Simulation summary

| formula | space group | system | method | remark | substitution energy [eV] |
|---|---|---|---|---|---|
| Ir$_2$PtCu$_2$Al$_3$ | Cmm2 | point defect Zn$_{Pt}$, 1 out of 4 | PBE | - | 0.2 |
| WSeS | P-6m2 | Mo substituting for W (next to 6 Se), 1 in 12 | PBE+D3(BJ) | - | -0.4 |
| HfSiC2 | R3m | B substituting for Si, 1 in 7 | PBEsol | doubtful | 3.4 |
| Zn$_4$ZrSb$_2$As$_2$ | P4/mmm | point defect Bi$_{Zr}$, 1 out of 4 | r2SCAN+rVV10 | doubtful: it includes the strain energy of another functional's geometry | 2.9 |
| ordered Ga$_{0.5}$Al$_{0.5}$As | Pmn2$_1$ | point defect Pb$_{Al}$, 1 out of 8 | PBE | - | 1.9 |
| In$_2$Fe$_2$CSe | P4mm | point defect Cl$_{Se}$, 1 out of 4 | PBEsol | - | 1.0 |
| Pt2CuAl2 | P3m1 | Ru substituting for Pt (next to 5 Al, 3 Cu and 3 Pt), 1 in 12 | MACE-MPA-0 (machine-learned potential) | - | 1.4 |
| fluorite-type Al$_2$Cu | - | point defect Ag$_{Cu}$, 1 out of 8 | PBEsol | - | 0.5 |
| rhombohedral Sb | R-3m | As substituting for Sb, 1 in 32 | PET-MAD-S 1.6 (machine-learned potential) | - | 0.1 |
| InGaAlAs$_3$ | Cm | point defect Pb$_{Ga}$ (site 2 of 2), 1 out of 6 | LDA | - | 1.6 |
| Hf$_2$SiAs$_3$ | P$\bar{4}$m2 | point defect Ge$_{As}$ (8-fold site), 1 out of 12 | PBEsol | - | 0.2 |
| Ge2Si3 | Cm | B substituting for Si (next to 1 Ge and 3 Si), 1 in 18 | LAK | doubtful: it includes the strain energy of another functional's geometry | 1.1 |
| ordered MgGe$_{0.5}$Si$_{0.5}$N$_2$ | Pc | point defect O$_{N}$ (site 2 of 4), 1 out of 16 | MACE-MPA-0 (machine-learned potential) | - | -2.4 |
| Zr$_2$AlC MAX phase | - | point defect N$_{C}$, 1 out of 8 | PET-MAD-S 1.6 (machine-learned potential) | - | -2.0 |
| alpha-Ge$_3$N$_4$ | - | point defect O$_{N}$ (site 1 of 4), 1 out of 16 | PBE | doubtful: it includes the strain energy of another functional's geometry | -0.6 |
| W2C | P-31m | S substituting for C (site 1 of 2), 1 in 9 | PET-OMat-S (machine-learned potential) | - | 2.6 |